DFT results

Q: What does harmonic transition-state theory on optB88-vdW//rev-vdW-DF2 give for CH$_3$CH(CH$_3$)NCCH$_2$* → CH$_3$C(CH$_3$)NCCH$_2$* + H* on the Si-terminated CoSi$_2$(111) surface (remark: the same calculation in rev-vdW-DF2 missed its lab check on barriers)?
A: The log10 of the forward rate coefficient in s⁻¹ at 200 °C is 1.5, the log10 of the forward rate coefficient in s⁻¹ at 300 °C is 3.5, the log10 of the forward rate coefficient in s⁻¹ at 400 °C is 4.9, the log10 of the backward rate constant in site⁻¹ s⁻¹ at 300 °C and unit coverages is 7.4 and the log10 of the reaction probability per incident gas molecule at 300 °C is 0.0.

Q: What does harmonic transition-state theory on optB88-vdW//rev-vdW-DF2 give for the reaction Ta(CH3O)* → Ta* + CH3O* on N-terminated ε-TaN(10-11) (remark: the same calculation in rev-vdW-DF2 missed its lab check on barriers)?
A: The log10 of the forward rate coefficient in s⁻¹ at 200 °C is -0.8, the log10 of the forward rate coefficient in s⁻¹ at 300 °C is 1.4, the log10 of the forward rate coefficient in s⁻¹ at 400 °C is 3.0 and the log10 of the backward rate constant in site⁻¹ s⁻¹ at 300 °C and unit coverages is 6.9.

Task: estimate the harmonic transition-state theory on r2SCAN+rVV10//rev-vdW-DF2 result for the reaction Al(N(CH3)3)* → Al* + N(CH3)3* on Co(0001) (remark: the same calculation in rev-vdW-DF2 missed its lab check on barriers).
Answer: log10 of the forward rate coefficient in s⁻¹ at 200 °C 2.7, log10 of the forward rate coefficient in s⁻¹ at 300 °C 4.6, log10 of the forward rate coefficient in s⁻¹ at 400 °C 5.9 and log10 of the backward rate constant in site⁻¹ s⁻¹ at 300 °C and unit coverages 8.2

Task: estimate the harmonic transition-state theory on RPBE//rev-vdW-DF2 result for CH$_3$C(CH$_2$)OH* dissociation to CH$_3$C(CH)OH* + H* at the (111) surface of copper (remark: the reactant is unbound in this method, so this means little).
Answer: log10 of the forward rate coefficient in s⁻¹ at 200 °C 0.3, log10 of the forward rate coefficient in s⁻¹ at 300 °C 2.4 and log10 of the forward rate coefficient in s⁻¹ at 400 °C 4.0

Task: estimate the harmonic transition-state theory on RPBE//rev-vdW-DF2 result for the surface reaction SiClF* → SiF* + Cl* on the Si-terminated MnP-type RhSi(011) surface (axes b < a < c).
Answer: log10 of the forward rate coefficient in s⁻¹ at 200 °C 9.5, log10 of the forward rate coefficient in s⁻¹ at 300 °C 10.1, log10 of the forward rate coefficient in s⁻¹ at 400 °C 10.5 and log10 of the backward rate constant in site⁻¹ s⁻¹ at 300 °C and unit coverages 8.2

Q: What does harmonic transition-state theory on r2SCAN+rVV10//rev-vdW-DF2 give for Ru(10$\bar{1}$5): cyclo[C(CH$_2$CH$_3$)CH$_2$CH$_2$CH$_2$CH]* → cyclo[C(CH$_2$CH$_3$)CH$_2$CH$_2$CHCH]* + H* (remark: the same calculation in rev-vdW-DF2 missed its lab check on barriers)?
A: The log10 of the forward rate coefficient in s⁻¹ at 200 °C is 11.8, the log10 of the forward rate coefficient in s⁻¹ at 300 °C is 12.1, the log10 of the forward rate coefficient in s⁻¹ at 400 °C is 12.3, the log10 of the backward rate constant in site⁻¹ s⁻¹ at 300 °C and unit coverages is 6.7 and the log10 of the reaction probability per incident gas molecule at 300 °C is 0.0.

Q: What does harmonic transition-state theory on r2SCAN+rVV10//rev-vdW-DF2 give for scission of surface-bound CCHCHCHCC into surface-bound CCHCHCHC and a carbon adatom on Ir(211) (remark: the same calculation in rev-vdW-DF2 missed its lab check on barriers)?
A: The log10 of the forward rate coefficient in s⁻¹ at 200 °C is 3.0, the log10 of the forward rate coefficient in s⁻¹ at 300 °C is 4.9, the log10 of the forward rate coefficient in s⁻¹ at 400 °C is 6.3 and the log10 of the backward rate constant in site⁻¹ s⁻¹ at 300 °C and unit coverages is 2.8.

Task: estimate the harmonic transition-state theory on r2SCAN+rVV10//rev-vdW-DF2 result for the surface reaction cyclo[CCCCHCHCH](a) → CCHCHCHCC(a) on the Mo(321) facet (remark: the same calculation in rev-vdW-DF2 missed its lab check on barriers; the barrier may be too low, as DFT didn't follow the whole path).
Answer: log10 of the forward rate coefficient in s⁻¹ at 200 °C 7.8, log10 of the forward rate coefficient in s⁻¹ at 300 °C 8.7, log10 of the forward rate coefficient in s⁻¹ at 400 °C 9.3 and common logarithm of the rate constant of the back reaction in s⁻¹ at 300 °C -0.1

Task: estimate the harmonic transition-state theory on rev-vdW-DF2 result for SiClF$_2$* → SiClF* + F* on the Si-terminated TaSi$_2$(10$\bar{1}$2) surface (remark: this method missed its lab check on barriers).
Answer: log10 of the forward rate coefficient in s⁻¹ at 200 °C 9.7, log10 of the forward rate coefficient in s⁻¹ at 300 °C 10.4 and log10 of the forward rate coefficient in s⁻¹ at 400 °C 10.9

Task: estimate the harmonic transition-state theory on r2SCAN+rVV10//rev-vdW-DF2 result for Cl loss from cyclic CH(SiCl)CHCHCHCH* to cyclic CH(Si)CHCHCHCH* and adsorbed Cl on Si-terminated Mo$_3$Si(110) (remark: the same calculation in rev-vdW-DF2 missed its lab check on barriers).
Answer: log10 of the forward rate coefficient in s⁻¹ at 200 °C 6.4, log10 of the forward rate coefficient in s⁻¹ at 300 °C 7.8, log10 of the forward rate coefficient in s⁻¹ at 400 °C 8.8 and log10 of the backward rate constant in site⁻¹ s⁻¹ at 300 °C and unit coverages 9.9

Q: What does harmonic transition-state theory on rev-vdW-DF2 give for the reaction NH2NH* → NHNH* + H* on Rh(111) precovered with 11.9 F per nm² (1.01 nm² cell) (remark: this method missed its lab check on clean surfaces' barriers; the barrier may be too high, as the path starts above the reactants' lowest state)?
A: The log10 of the forward rate coefficient in s⁻¹ at 200 °C is -15.2, the log10 of the forward rate coefficient in s⁻¹ at 300 °C is -10.2, the log10 of the forward rate coefficient in s⁻¹ at 400 °C is -6.7 and the log10 of the backward rate constant in site⁻¹ s⁻¹ at 300 °C and unit coverages is -0.4.

Q: What does harmonic transition-state theory on RPBE//rev-vdW-DF2 give for splitting of molecularly adsorbed P2 into 2 P adatoms on Al/Rh-terminated RhAl(110) (remark: an adsorbate's atoms are at most weakly bonded to each other)?
A: The log10 of the forward rate coefficient in s⁻¹ at 200 °C is 3.5, the log10 of the forward rate coefficient in s⁻¹ at 300 °C is 5.1 and the log10 of the forward rate coefficient in s⁻¹ at 400 °C is 6.2.

Q: What does harmonic transition-state theory on rev-vdW-DF2 give for SiHI$_2$* → SiHI* + I* on C49 TiSi$_2$(021) (Si-terminated, a < c < b setting) (remark: this method missed its lab check on barriers; the surface itself rearranges; the saddle has no imaginary mode on a rigid slab)?
A: The log10 of the forward rate coefficient in s⁻¹ at 200 °C is 11.4, the log10 of the forward rate coefficient in s⁻¹ at 300 °C is 11.6 and the log10 of the forward rate coefficient in s⁻¹ at 400 °C is 11.7.

Q: What does harmonic transition-state theory on r2SCAN+rVV10//rev-vdW-DF2 give for the reaction Ni(CH3CH(CH3)NCHCHNC(CH3)CH3)(iPr-dad)* → Ni(iPr-dad)* + CH3CH(CH3)NCHCHNC(CH3)CH3* on Al/Ni-terminated NiAl(110) (iPr-dad: 1,4-diisopropyl-1,4-diazabutadiene) (remark: the same calculation in rev-vdW-DF2 missed its lab check on barriers; the barrier may be far too high, as the path may not begin at the reactant's lowest pose)?
A: The log10 of the forward rate coefficient in s⁻¹ at 200 °C is 1.9, the log10 of the forward rate coefficient in s⁻¹ at 300 °C is 3.8, the log10 of the forward rate coefficient in s⁻¹ at 400 °C is 5.1 and the log10 of the backward rate constant in site⁻¹ s⁻¹ at 300 °C and unit coverages is -0.3.

Q: What does harmonic transition-state theory on r2SCAN+rVV10//rev-vdW-DF2 give for CH$_3$C(CH)NC* dissociation to CH$_3$C(C)NC* + H* at the (111) surface of nickel (remark: the same calculation in rev-vdW-DF2 missed its lab check on barriers)?
A: The log10 of the forward rate coefficient in s⁻¹ at 200 °C is 8.5, the log10 of the forward rate coefficient in s⁻¹ at 300 °C is 9.3, the log10 of the forward rate coefficient in s⁻¹ at 400 °C is 9.8 and the log10 of the backward rate constant in site⁻¹ s⁻¹ at 300 °C and unit coverages is 8.1.

Q: What does harmonic transition-state theory on r2SCAN+rVV10//rev-vdW-DF2 give for the surface reaction NO(ads) → N(ads) + O(ads) on N/Ti-terminated TiN(100) (remark: the same calculation in rev-vdW-DF2 missed its lab check on barriers)?
A: The log10 of the forward rate coefficient in s⁻¹ at 200 °C is 2.6, the log10 of the forward rate coefficient in s⁻¹ at 300 °C is 4.4, the log10 of the forward rate coefficient in s⁻¹ at 400 °C is 5.7 and the log10 of the backward rate constant in site⁻¹ s⁻¹ at 300 °C and unit coverages is -6.7.